Computed values

Li-exchanged natrolite (Li2Al2Si3O10·2H2O) was studied in DFT (r2SCAN), where its conduction-band density-of-states effective mass equals 0.54 m_e, its effective density of states at the conduction band edge at room temperature equals 9.9e+18 per cm³, its energy difference between the first and second conduction bands equals 1.63 eV, its effective mass (holes) equals 5.3 m_e, its valence-band density-of-states effective mass equals 11 m_e and its hole effective density of states (Nv) at room temperature equals 9.4e+20 per cm³. Cl1 F2 Rb1 Sn1 (space group Cm, #8) was studied in r2SCAN+rVV10, where its conduction-band density-of-states effective mass equals 1.0 m_e, its effective density of states at the conduction band edge at room temperature equals 2.5e+19 per cm³, its energy difference between the first and second conduction bands equals 1.86 eV, its effective mass (holes) equals 2.0 m_e, its valence-band density-of-states effective mass equals 2.3 m_e and its hole effective density of states (Nv) at room temperature equals 8.7e+19 per cm³. Within DFT (r2SCAN), Ba1 Cr1 Li3 N3 (space group R-3, #148) is found to have a conduction-band density-of-states effective mass of 5.3 m_e, an effective density of states at the conduction band edge at room temperature of 3.1e+20 per cm³, an energy difference from the first conduction band to the next with the same spin of 0.04 eV, an effective mass (holes) of 2.6 m_e, a valence-band density-of-states effective mass of 2.6 m_e and a hole effective density of states (Nv) at room temperature of 1.1e+20 per cm³. Within r2SCAN+U, Am1 Ca1 Fe1 Na1 O6 (space group F-43m, #216) is found to have a conduction-band density-of-states effective mass of 4.0 m_e, an effective density of states at the conduction band edge at room temperature of 2e+20 per cm³, an energy difference from the first conduction band to the next with the same spin of 0.75 eV, an energy separation to the opposite-spin conduction band minimum of 1.56 eV, an effective mass (holes) of 4.0 m_e and a valence-band density-of-states effective mass of 8.4 m_e. Within r2SCAN+rVV10, (NH4)4HgBr6 (space group P4/mnc) is found to have a conduction-band density-of-states effective mass of 0.53 m_e, an effective density of states at the conduction band edge at room temperature of 9.6e+18 per cm³, an energy difference between the first and second conduction bands of 0.45 eV, an effective mass (holes) of 3.2 m_e, a valence-band density-of-states effective mass of 8.1 m_e and a hole effective density of states (Nv) at room temperature of 5.8e+20 per cm³. Ce3 Ho1 Na4 S8 (space group R-3m, #166) was studied in DFT (r2SCAN), where its conduction-band density-of-states effective mass equals 0.66 m_e, its effective density of states at the conduction band edge at room temperature equals 1.3e+19 per cm³, its energy difference from the first conduction band to the next with the same spin equals 0.04 eV, its energy separation to the opposite-spin conduction band minimum equals 0.15 eV, its valence-band density-of-states effective mass equals 23 m_e and its hole effective density of states (Nv) at room temperature equals 2.8e+21 per cm³. Within DFT (r2SCAN), alpha-Ge3N4 is found to have a conduction-band density-of-states effective mass of 0.26 m_e, an effective density of states at the conduction band edge at room temperature of 3.4e+18 per cm³, an energy difference between the first and second conduction bands of 1.55 eV, an effective mass (holes) of 1.5 m_e, a valence-band density-of-states effective mass of 6.0 m_e and a hole effective density of states (Nv) at room temperature of 3.7e+20 per cm³. GdV(PO4)2 (space group C2) was studied in r2SCAN+U, where its conduction-band density-of-states effective mass equals 35 m_e, its effective density of states at the conduction band edge at room temperature equals 5.3e+21 per cm³, its energy difference from the first conduction band to the next with the same spin equals 0.94 eV, its effective mass (holes) equals 19 m_e, its valence-band density-of-states effective mass equals 14 m_e and its hole effective density of states (Nv) at room temperature equals 1.3e+21 per cm³. Within DFT (r2SCAN), K5Zr2F13 (space group C2/m) is found to have a conduction-band density-of-states effective mass of 7.4 m_e, an effective density of states at the conduction band edge at room temperature of 5e+20 per cm³, an energy difference between the first and second conduction bands of 0.06 eV, an effective mass (holes) of 26 m_e, a valence-band density-of-states effective mass of 22 m_e and a hole effective density of states (Nv) at room temperature of 2.6e+21 per cm³. Within DFT (r2SCAN), Eu1 F6 Ti1 (space group Fm-3m, #225) is found to have a conduction-band density-of-states effective mass of 8.0 m_e, an effective density of states at the conduction band edge at room temperature of 5.7e+20 per cm³, an energy difference from the first conduction band to the next with the same spin of 0.00 eV, an energy separation to the opposite-spin conduction band minimum of 0.47 eV, a valence-band density-of-states effective mass of 42 m_e and a hole effective density of states (Nv) at room temperature of 6.9e+21 per cm³. Within r2SCAN+rVV10, Ni1 P1 Se3 (space group R-3, #148) is found to have a conduction-band density-of-states effective mass of 3.2 m_e, an effective density of states at the conduction band edge at room temperature of 1.4e+20 per cm³, an energy difference from the first conduction band to the next with the same spin of 0.06 eV, an effective mass (holes) of 2.2 m_e, a valence-band density-of-states effective mass of 4.5 m_e and a hole effective density of states (Nv) at room temperature of 2.4e+20 per cm³. Within r2SCAN+rVV10, Cl7 K2 Mg2 Rb1 (space group I4/mmm, #139) is found to have a conduction-band density-of-states effective mass of 0.44 m_e, an effective density of states at the conduction band edge at room temperature of 7.4e+18 per cm³, an energy difference between the first and second conduction bands of 0.50 eV, an effective mass (holes) of 3.7 m_e, a valence-band density-of-states effective mass of 5.1 m_e and a hole effective density of states (Nv) at room temperature of 2.9e+20 per cm³. Within DFT (r2SCAN), Ga2 O4 Sr1 (space group I-42d, #122) is found to have a conduction-band density-of-states effective mass of 0.35 m_e, an effective density of states at the conduction band edge at room temperature of 5.3e+18 per cm³, an energy difference between the first and second conduction bands of 2.32 eV, an effective mass (holes) of 6.2 m_e, a valence-band density-of-states effective mass of 11 m_e and a hole effective density of states (Nv) at room temperature of 9.3e+20 per cm³. Within r2SCAN+U+rVV10, Br8 Fe1 Na3 Tl3 (space group C2/m, #12) is found to have a conduction-band density-of-states effective mass of 11 m_e, an effective density of states at the conduction band edge at room temperature of 8.9e+20 per cm³, an energy difference from the first conduction band to the next with the same spin of 0.12 eV, an effective mass (holes) of 1.2 m_e, a valence-band density-of-states effective mass of 1.4 m_e and a hole effective density of states (Nv) at room temperature of 4.4e+19 per cm³. Within r2SCAN+rVV10, Cl8 Cu2 Li1 Rb3 (space group C2/m, #12) is found to have a conduction-band density-of-states effective mass of 4.6 m_e, an effective density of states at the conduction band edge at room temperature of 2.5e+20 per cm³, an energy difference from the first conduction band to the next with the same spin of 0.00 eV, an effective mass (holes) of 2.0 m_e, a valence-band density-of-states effective mass of 5.9 m_e and a hole effective density of states (Nv) at room temperature of 3.6e+20 per cm³. Al1 Ca2 Co1 O5 (space group P1, #1) was studied in r2SCAN+U, where its conduction-band density-of-states effective mass equals 2.0 m_e, its effective density of states at the conduction band edge at room temperature equals 6.9e+19 per cm³, its energy difference from the first conduction band to the next with the same spin equals 4.91 eV, its energy separation to the opposite-spin conduction band minimum equals 0.20 eV, its effective mass (holes) equals 1.3 m_e and its valence-band density-of-states effective mass equals 3.0 m_e. Within r2SCAN+rVV10, Ag1 La2 Rb1 S4 (space group Cmcm, #63) is found to have a conduction-band density-of-states effective mass of 1.3 m_e, an effective density of states at the conduction band edge at room temperature of 3.7e+19 per cm³, an energy difference between the first and second conduction bands of 0.00 eV, an effective mass (holes) of 1.3 m_e, a valence-band density-of-states effective mass of 2.0 m_e and a hole effective density of states (Nv) at room temperature of 7.2e+19 per cm³. Cl4 Cs2 F2 Ta1 (space group C2/m, #12) was studied in r2SCAN+rVV10, where its conduction-band density-of-states effective mass equals 9.9 m_e, its effective density of states at the conduction band edge at room temperature equals 7.8e+20 per cm³, its energy difference from the first conduction band to the next with the same spin equals 0.01 eV, its valence-band density-of-states effective mass equals 13 m_e and its hole effective density of states (Nv) at room temperature equals 1.2e+21 per cm³. Cl5 La1 Zn1 (space group C2/c, #15) was studied in r2SCAN+rVV10, where its conduction-band density-of-states effective mass equals 24 m_e, its effective density of states at the conduction band edge at room temperature equals 3e+21 per cm³, its energy difference between the first and second conduction bands equals 0.00 eV, its effective mass (holes) equals 6.0 m_e, its valence-band density-of-states effective mass equals 8.1 m_e and its hole effective density of states (Nv) at room temperature equals 5.8e+20 per cm³. Within r2SCAN+U, Fe1 K1 O2 (space group Pbca, #61) is found to have a conduction-band density-of-states effective mass of 33 m_e, an effective density of states at the conduction band edge at room temperature of 4.7e+21 per cm³, an energy difference from the first conduction band to the next with the same spin of 0.00 eV, an effective mass (holes) of 17 m_e, a valence-band density-of-states effective mass of 15 m_e and a hole effective density of states (Nv) at room temperature of 1.5e+21 per cm³. CoBr2·2H2O (space group C2/m, #12) was studied in r2SCAN+U+rVV10, where its conduction-band density-of-states effective mass equals 28 m_e, its effective density of states at the conduction band edge at room temperature equals 3.8e+21 per cm³, its energy difference from the first conduction band to the next with the same spin equals 0.39 eV, its effective mass (holes) equals 1.1 m_e, its valence-band density-of-states effective mass equals 4.6 m_e and its hole effective density of states (Nv) at room temperature equals 2.5e+20 per cm³. Ce1 F8 Fe2 (space group Cm, #8) was studied in r2SCAN+U, where its conduction-band density-of-states effective mass equals 32 m_e, its effective density of states at the conduction band edge at room temperature equals 4.5e+21 per cm³, its energy difference from the first conduction band to the next with the same spin equals 0.00 eV, its energy separation to the opposite-spin conduction band minimum equals 2.43 eV, its valence-band density-of-states effective mass equals 30 m_e and its hole effective density of states (Nv) at room temperature equals 4.1e+21 per cm³. Br6 Mn1 Zn2 (space group Ibam, #72) was studied in r2SCAN+U+rVV10, where its conduction-band density-of-states effective mass equals 0.39 m_e, its effective density of states at the conduction band edge at room temperature equals 6.1e+18 per cm³, its energy difference from the first conduction band to the next with the same spin equals 0.54 eV, its effective mass (holes) equals 4.4 m_e, its valence-band density-of-states effective mass equals 3.6 m_e and its hole effective density of states (Nv) at room temperature equals 1.7e+20 per cm³. C5H11N (space group P21/c) was studied in r2SCAN+rVV10, where its conduction-band density-of-states effective mass equals 1.8 m_e, its effective density of states at the conduction band edge at room temperature equals 6.1e+19 per cm³, its energy difference between the first and second conduction bands equals 0.31 eV, its effective mass (holes) equals 5.5 m_e, its valence-band density-of-states effective mass equals 5.5 m_e and its hole effective density of states (Nv) at room temperature equals 3.3e+20 per cm³. K2TeO4 (space group Fddd) was studied in DFT (r2SCAN), where its conduction-band density-of-states effective mass equals 0.65 m_e, its effective density of states at the conduction band edge at room temperature equals 1.3e+19 per cm³, its energy difference between the first and second conduction bands equals 1.17 eV, its effective mass (holes) equals 9.2 m_e, its valence-band density-of-states effective mass equals 13 m_e and its hole effective density of states (Nv) at room temperature equals 1.1e+21 per cm³. Mg2 Mn1 O8 P2 (space group P2_1/c, #14) was studied in r2SCAN+U, where its conduction-band density-of-states effective mass equals 0.50 m_e, its effective density of states at the conduction band edge at room temperature equals 9e+18 per cm³, its energy difference from the first conduction band to the next with the same spin equals 1.16 eV, its valence-band density-of-states effective mass equals 19 m_e, its hole effective density of states (Nv) at room temperature equals 2.1e+21 per cm³ and its spacing between the uppermost valence band and the next one of like spin equals 0.36 eV. Within DFT (r2SCAN), Lu1 N3 Zn3 (space group P6_3/mmc, #194) is found to have a conduction-band density-of-states effective mass of 0.14 m_e, an effective density of states at the conduction band edge at room temperature of 1.3e+18 per cm³, an energy difference between the first and second conduction bands of 1.09 eV, an effective mass (holes) of 0.82 m_e, a valence-band density-of-states effective mass of 1.5 m_e and a hole effective density of states (Nv) at room temperature of 4.7e+19 per cm³. Within r2SCAN+rVV10, C13H9NO6 (space group P-1, #2) is found to have a conduction-band density-of-states effective mass of 9.3 m_e, an effective density of states at the conduction band edge at room temperature of 7.1e+20 per cm³, an energy difference between the first and second conduction bands of 0.00 eV, an effective mass (holes) of 9.1 m_e, a valence-band density-of-states effective mass of 8.8 m_e and a hole effective density of states (Nv) at room temperature of 6.5e+20 per cm³. Within r2SCAN+U, Tl3BaMn2F9 (space group P-3m1) is found to have a conduction-band density-of-states effective mass of 1.3 m_e, an effective density of states at the conduction band edge at room temperature of 3.6e+19 per cm³, an energy difference from the first conduction band to the next with the same spin of 0.75 eV, a valence-band density-of-states effective mass of 47 m_e, a hole effective density of states (Nv) at room temperature of 8.2e+21 per cm³ and a spacing between the uppermost valence band and the next one of like spin of 0.00 eV. Al1 Ba1 H1 Pb1 (space group P3m1, #156) was studied in r2SCAN+rVV10, where its conduction-band density-of-states effective mass equals 0.17 m_e, its effective density of states at the conduction band edge at room temperature equals 1.7e+18 per cm³, its energy difference between the first and second conduction bands equals 0.80 eV, its effective mass (holes) equals 0.19 m_e, its valence-band density-of-states effective mass equals 0.40 m_e and its hole effective density of states (Nv) at room temperature equals 6.4e+18 per cm³. Within r2SCAN+rVV10, Rb3Tm2BiTe6 (space group C2/m) is found to have a conduction-band density-of-states effective mass of 1.5 m_e, an effective density of states at the conduction band edge at room temperature of 4.6e+19 per cm³, an energy difference between the first and second conduction bands of 0.12 eV, an effective mass (holes) of 1.6 m_e, a valence-band density-of-states effective mass of 4.0 m_e and a hole effective density of states (Nv) at room temperature of 2e+20 per cm³. Ac2 Cr1 O6 Zn1 (space group P4/mmm, #123) was studied in r2SCAN+U, where its conduction-band density-of-states effective mass equals 4.7 m_e, its effective density of states at the conduction band edge at room temperature equals 2.6e+20 per cm³, its energy difference from the first conduction band to the next with the same spin equals 1.37 eV, its effective mass (holes) equals 0.97 m_e, its valence-band density-of-states effective mass equals 1.5 m_e and its hole effective density of states (Nv) at room temperature equals 4.8e+19 per cm³.